Calculated properties

formula	space group	case	theory	remark	result
gaseous MgHCl	-	name: chlorohydridomagnesium	binary-encounter-Bethe (BEB) theory on Hartree-Fock orbitals with an ωB97M-V threshold	this method missed its lab check	peak total electron-impact ionization cross section 6.60 Å²
clean platinum (111) surface	-	ordered monolayer of the alcohol C12H26O (R-OH → RO* + ½ H2, R = dodecyl), surface density 3.75 molecules per nm², 1 in each cell	rev-vdW-DF2	not checked against measurements	reaction energy per molecule (from the uncoated surface and the gas, negative if favourable) -0.63 eV; reaction energy per area (from the uncoated surface and the gas, negative if favourable) -2.4 eV/nm²; work function of the uncoated surface 5.99 eV
reaction Ru(hfac)2(CO)2* + O* → Ru(hfac)2(CO)* + CO2* on Ru(0001) precovered with 5.0 O per nm²	-	1.59 nm² cell, hfac: hexafluoroacetylacetonate	harmonic transition-state theory on optB88-vdW//rev-vdW-DF2	the same calculation in rev-vdW-DF2 missed its lab check on clean surfaces' barriers; the barrier may be too high, as the path starts above the reactants' lowest state; a lower path, on which other bonds change too, may exist; may be too fast, as any rise to the separated fragments isn't counted	log10 of the forward rate constant in s⁻¹ (200 °C, per site at unit coverages) -7.2; log10 of the forward rate constant in s⁻¹ (300 °C, per site at unit coverages) -3.7; log10 of the forward rate constant in s⁻¹ (400 °C, per site at unit coverages) -1.2
amorphous 4:1:1 indium-gallium-zinc oxide	-	O atom (bonded to 3 In and 1 Zn at 1.99 to 2.34 Å), quenched structure 6, no defects	LAK on r²SCAN geometries	such values missed their lab check; a learned potential made the glass	quadrupole coupling C_Q of ¹⁷O 2.33 MHz
outward diffusion of F at the Al-terminated θ-CuAl2(001) surface	-	the most weakly bound atom of an adsorbed layer of 5.5 F atoms/nm² (4 per cell), with the others left on the surface, from its most stable site up to 2.15 Å deep to that on the surface	rev-vdW-DF2	not checked against measurements; the saddle leads to a state with another adatom moved	overall barrier (without zero-point energy) 0.61 eV; zero-point correction to the barrier -0.03 eV
protolytic elimination of HCl from GeCl$_4$ + CH$_3$C(O)OH to form GeCl$_3$OC(CH$_3$)(O) in the gas phase	-	-	ωB97X-D3(BJ)	-	reaction entropy at 298 K and 1 bar -11.9 J/(mol K); zero-point contribution to the reaction enthalpy -11.9 kJ/mol
solid Cr(C6H9)(C5H5)(CO)2 (C6H9 has SMILES C1=CCCC[CH-]1)	-	molecular crystal, space group P21/c, Z = 4 in the primitive cell	rev-vdW-DF2	-	mean Cr-C bond length 2.125 Å; shortest intermolecular C-H contact 2.58 Å; shortest intermolecular O-H contact 2.42 Å; shortest intermolecular H-H contact 2.29 Å; shortest intermolecular Cr-C contact 4.36 Å
the reactant complex of the gas-phase oxidative addition CoCl2 + H2O → CoH(OH)Cl2	-	quartet	ωB97X-D3(BJ)	-	O-H distance (bond that the reaction breaks) 0.97 Å; O-H Mayer bond order (bond that the reaction breaks) 0.96; Co-O distance (bond that the reaction forms) 2.09 Å; Co-O Mayer bond order (bond that the reaction forms) 0.30; Co-H distance (bond that the reaction forms) 2.63 Å; Co-H Mayer bond order (bond that the reaction forms) 0.00
Br/Ag(111) with 13.9 Br atoms nm⁻² adsorbed on the originally clean surface	-	reaction HBr(g) → Br(surface) + 1/2 H2(g), 0.86 nm² surface cell	rev-vdW-DF2//r²SCAN+rVV10	r2SCAN+rVV10 missed its lab check; a rebuilt layer, which a real surface needn't reach	mean reaction energy (from zero up to this coverage) -0.65 eV
pristine Ni(111)	-	band of the antisymmetric Mo-O stretch of O bonded to Mo and Ni (one mode per cell) at the reacting site after the step MoO2Cl2 → MoO2Cl* + Cl*, cell area 0.8 nm²	rev-vdW-DF2	not checked against measurements; the product may have lower forms	infrared intensity (per cell, field normal to the surface) 0.0 km/mol
Zn2SnO4 (P4122) with W on 6.25% of the Zn sites (1.5×10²¹ cm⁻³)	-	periodic array of neutral dopants, site beside 6 O, at the undoped r2SCAN lattice, lowest competing form, site symmetry 1	DFT-r2SCAN	not checked against measurements	energy relative to the preferred form with site symmetry 2 0.65 eV; mean nearest-neighbor distance of W 2.127 Å; shortest nearest-neighbor distance of W 1.822 Å; longest nearest-neighbor distance of W 2.355 Å; displacement of W from the lattice site 0.33 Å
Ga-Zn-O in the amorphous phase (Ga:Zn at. ratio 1:2)	-	metal with a share of the trapped electrons at an O vacancy (charge 0)	HSE06 ΔSCF on r²SCAN geometries	not checked against measurements; a learned potential made the glass; some sites include a lasting rearrangement of the glass	core-level Zn 2p binding-energy shift (relative to its element's mean in the defect-free film, mean over 24 sites where that is Zn) -0.04 eV; core-level Zn 2p binding-energy shift (relative to its element's mean in the defect-free film, lowest of 24 sites where that is Zn) -0.53 eV; core-level Zn 2p binding-energy shift (relative to its element's mean in the defect-free film, highest of 24 sites where that is Zn) 0.51 eV; scatter (1σ) of the core-level Zn 2p binding-energy shift (over 24 sites where that is Zn) 0.27 eV; core-level Zn 2p binding-energy shift (relative to its element's mean in the defect-free film, mean over the 4 sites where it's bonded to 2 O) 0.15 eV; core-level Zn 2p binding-energy shift (relative to its element's mean in the defect-free film, mean over the 19 sites where it's bonded to 3 O) -0.10 eV
MeOH adsorbed on fluorinated monoclinic ZrO2(001), with 7.5 bridging F per nm²	-	coverage 0.93 per nm², intact	r²SCAN+rVV10	-	deformation energy of the surface 0.25 eV; deformation energy of the adsorbate 0.03 eV; interaction energy of the deformed adsorbate and surface -1.71 eV; nonlocal dispersion term of the adsorption energy -0.22 eV; zero-point energy change on adsorption 0.08 eV; highest harmonic wavenumber of the adsorbate 3481 cm-1
unpassivated germanium (100) in the p(2×2) tilted-dimer structure	-	surface Ge atom (bonded to 3 Ge, and to P of the adsorbate; 0.5 Å below the adsorbate-free surface's top heavy atom) beside reacted PCl3 (split into Cl2P (on Ge) and Cl (on Ge)), adsorbed at a surface density of 0.78 × 10¹⁴ per cm²	r²SCAN ΔSCF on r²SCAN+rVV10 geometries	its lab check passed, but had no case like this; a 3p hole stands in for the 3d one; other products may be lower	core-level Ge 3d5/2 binding energy (from the vacuum level of the adsorbate-free surface, calibrated to one measured line) 33.97 eV; core-level Ge 3d5/2 binding-energy shift (relative to the substrate's own line) 0.17 eV; initial-state part of the Ge 3d5/2 shift (relative to the substrate's own line) 0.12 eV; final-state (screening) part of the Ge 3d5/2 shift (relative to the substrate's own line) 0.05 eV
amorphous 1:2:1 indium-gallium-zinc oxide	-	Ga atom (bonded to 4 O; 3.84 Å from the defect) at an O vacancy (charge 0; the missing O was bonded to 1 In and 2 Ga; nearest metals Ga at 1.5 Å, Ga at 1.8 Å, In at 2.9 Å, In at 2.9 Å and Zn at 3.2 Å)	DFT-r2SCAN	not checked against measurements; a learned potential made the glass; with the core hole its sign may differ	initial-state Ga 1s binding-energy shift (relative to its element's mean in the defect-free film) 0.01 eV; initial-state Ga 1s binding-energy shift (relative to the same atom without the defect) -0.04 eV
NbAl3	I4/mmm	D022 structure, in shear on (001) along [010], other stresses relaxed	DFT-r2SCAN	not checked against measurements; approximate; only a few wavevectors were tested	true stress at the first instability (by a soft phonon) 20.0 GPa; engineering shear strain at the first instability 24.1 %
MgO	Fm-3m	Li on Mg's site next to Ti on Mg's site, charge 0, spin 1/2, about Cs symmetry, nucleus: O with 1 Ti at 2.07 Å and 5 Mg at 2.12 to 2.20 Å, 2.07 Å from the atom with the most spin	PBEsol on HSE06 geometries	-	isotropic ¹⁷O hyperfine coupling a 1.29 MHz; axial ¹⁷O hyperfine coupling b (A∥ = a + 2b) -0.32 MHz; quadrupole coupling eQVzz/h of ¹⁷O -0.36 MHz; net spin on the atom (in its Voronoi cell) -0.004 electrons
bare Ta(110)	-	surface Ta atom (bonded to 10 Ta, and to 2 F of the adsorbate; level with the adsorbate-free surface's top heavy atom) beside reacted WF6 (split into F4W (on Ta) and 2 × F (on Ta)), coverage 0.81 per nm²	r²SCAN ΔSCF on r²SCAN+rVV10 geometries	its lab check passed, but had no case like this; other products may be lower	core-level Ta 4f7/2 binding energy (from the Fermi level, calibrated to one measured line) 22.44 eV; core-level Ta 4f7/2 binding-energy shift (relative to the substrate's own line) 0.87 eV; initial-state part of the Ta 4f7/2 shift (relative to the substrate's own line) 0.99 eV; final-state (screening) part of the Ta 4f7/2 shift (relative to the substrate's own line) -0.12 eV
grain boundary diffusion of Ir along the Σ5 (210)[001] symmetric tilt grain boundary in fcc Rh	-	-	RPBE	the same calculation in r2SCAN missed its lab check	energy of the substitutional Ir above the most stable state of Ir there 0.00 eV; energy of the pair of substitutional Ir and a vacancy on Rh sites above the most stable state of Ir there 1.05 eV; energy of the Ir interstitial or interstitialcy above the most stable state of Ir there 1.08 eV
amorphous 1:3:2 indium-gallium-zinc oxide	-	O atom (bonded to 1 In, 1 Ga and 1 Zn; 3.76 Å from the defect) at an O vacancy (charge +2; the missing O was bonded to 1 In, 2 Ga and 1 Zn; nearest metals In at 2.1 Å, Zn at 2.3 Å, Ga at 2.4 Å, Ga at 2.4 Å and In at 2.8 Å)	HSE06 on r²SCAN geometries	such values missed their lab check; a learned potential made the glass	quadrupole coupling C_Q of ¹⁷O 4.64 MHz
amorphous In-Ga-Zn oxide (In:Ga:Zn = 3:2:1)	-	O atom (bonded to 2 In and 2 Ga; 2.61 Å from the defect) at an O vacancy holding one H (charge -1; as H on metal; the missing O was bonded to 2 In and 1 Ga; nearest metals Ga at 1.7 Å, In at 1.8 Å, In at 2.2 Å, Ga at 3.1 Å and Ga at 3.4 Å)	DFT-r2SCAN	such values missed their lab check; a learned potential made the glass; it may ionize in a larger cell; metals trap two of the electrons, and in HSE06 such forms are almost never as stable as charge +1	quadrupole coupling C_Q of ¹⁷O -1.71 MHz; field-gradient asymmetry η 0.87
wurtzite GaN	P63mc	Ir on Ga's site, in its lowest form at each charge	DFT-r2SCAN	not checked against measurements	lowest principal value of the elastic dipole (positive if it expands the crystal) (charge 0) 1.9 eV; middle principal value of the elastic dipole (positive if it expands the crystal) (charge 0) 6.5 eV; highest principal value of the elastic dipole (positive if it expands the crystal) (charge 0) 9.8 eV
alpha-Al$_2$O$_3$	-	vanadium substituting for aluminum, μ$_{tot}$(q = 0) = 2 μB, μ$_{tot}$(q = -1) = 3 μB	DFT-HSE06	such values missed their lab check	relaxation energy (charge 0, from the geometry of charge -1) 1.16 eV; Huang Rhys factor (charge 0, from the geometry of charge -1) 13; effective phonon energy (charge 0, along the 0/-1 configuration coordinate) 84 meV; relaxation energy (charge -1, from the geometry of charge 0) 1.16 eV; Huang Rhys factor (charge -1, from the geometry of charge 0) 13; effective phonon energy (charge -1, along the 0/-1 configuration coordinate) 82 meV
pristine Mo(110)	-	band of the antisymmetric deformation of CH3 bonded to In (2 modes per cell) at the reacting site after the step InMe3 → InMe2* + Me*, cell area 1.1 nm²	rev-vdW-DF2	such values missed their lab check in r2SCAN+rVV10; the product may have lower forms	harmonic wavenumber (intensity-weighted mean) 1398 cm-1
cubic Cu	Fm$\bar{3}$m	substitutional Al-W pair (both on Cu sites), supercell with 108 lattice sites	DFT-r2SCAN	-	Al-W distance (in the most stable configuration found) 2.66 Å
ferroelectric orthorhombic HfO$_2$	-	nearest-neighbor $\mathrm{F_{O}}$–$\mathrm{Sc_{Hf}}$ pair, charge +1, spin 1/2, on the O site with 3 Hf at a mean 2.10 Å, about C1 symmetry, nucleus: Sc with 6 O at 2.08 to 2.27 Å and 1 F at 2.15 Å, part of the defect, 2.27 Å from the atom with the most spin	r²SCAN on HSE06 geometries	transition-metal guests' couplings missed their lab check; a lower, rearranged state exists; the electron may be partly the host's own	isotropic ⁴⁵Sc hyperfine coupling a -9.61 MHz; axial ⁴⁵Sc hyperfine coupling b (A∥ = a + 2b) 0.81 MHz
gaseous SiMe2I	-	name: iododimethylsilicon	binary-encounter-Bethe (BEB) theory on Hartree-Fock orbitals with an ωB97M-V threshold	this method missed its lab check	peak total electron-impact ionization cross section 14.5 Å²
Si(100)-2×1 with the dangling bond of every dimer atom saturated by one Cl	-	etch step FNO(g) → F (held as an anion, near the surface but with no covalent bond to it) + NO (near the surface, with no covalent bond to it), with none of the surface's bonds parted, where the NO is held as a cation (the first reaction of FNO near the Si-Si back bond of (*Si)2(*SiCl)SiCl), 1.18 nm² surface cell	HSE06-D3(BJ)//r²SCAN+rVV10 with a ωB97M-V cluster correction	not checked against measurements	adsorption energy before reaction (negative if bound) -0.03 eV; reaction energy (from the separated reactants to the product) -0.02 eV
CoSi$_2$(111) (bare, Si-Co-Si termination)	-	surface Si atom (bonded to 4 Co, and to Hf of the adsorbate; 1.5 Å below the adsorbate-free surface's top heavy atom) beside intact adsorbed HfCp(NMe2)3, adsorbed at a surface density of 0.91 × 10¹⁴ per cm²	RPBE ΔSCF on r²SCAN+rVV10 geometries	its lab check passed, but had no case like this; partly dissociated, with a bond stretched by over 18%	core-level Si 2p3/2 binding energy (from the Fermi level, calibrated to one measured line) 99.47 eV; core-level Si 2p3/2 binding-energy shift (relative to the substrate's own line) -0.03 eV
OZn	-	nearest-neighbor $\mathrm{Li_{Zn}}$–$\mathrm{V_{Zn}}$ pair, charge -1, spin 1, about C1 symmetry, nucleus: O with 3 Zn at 2.00 to 2.02 Å, 3.68 Å from the atom with the most spin	DFT-HSE06	-	isotropic ¹⁷O hyperfine coupling a -27.6 MHz; axial ¹⁷O hyperfine coupling b (A∥ = a + 2b) -63.1 MHz; quadrupole coupling eQVzz/h of ¹⁷O -13.3 MHz; field-gradient asymmetry η 0.01; net spin on the atom (in its Voronoi cell) 0.857 electrons; net s spin on the atom (in its PAW sphere) 0.013 electrons
reduced-density amorphous InGaZnO$_4$ (ρ = 5.24 g cm⁻³)	-	O atom (neighbours In at 2.05 Å (which has 4 O), In at 2.08 Å (5 O), In at 2.13 Å (6 O)), quenched structure 8, no defects, broadening of 1 eV, energy axis shifted so the ZnO peak matches experiment	r²SCAN with a full core hole	not checked against measurements; a learned potential made the glass	peak cross-section of the O K-edge absorption (1st of 2 peaks) 1.03 Mb; peak cross-section of the O K-edge absorption (2nd of 2 peaks) 0.77 Mb
the gas-phase protolysis Sc(CH3O)2Br + CH3OH → Sc(CH3O)3 + HBr	-	-	collision-limit rate theory on PW6B95-D3(BJ)//ωB97X-D3(BJ)	the same calculation in ωB97M-V missed its lab check on rates; no saddle was found, and the real rate may be far lower	log10 of an upper bound on the rate constant in cm³ molecule⁻¹ s⁻¹ (100 °C, high-pressure limit) -16.7; log10 of an upper bound on the rate constant in cm³ molecule⁻¹ s⁻¹ (200 °C, high-pressure limit) -15.2; log10 of an upper bound on the rate constant in cm³ molecule⁻¹ s⁻¹ (300 °C, high-pressure limit) -14.3; log10 of an upper bound on the rate constant in cm³ molecule⁻¹ s⁻¹ (400 °C, high-pressure limit) -13.6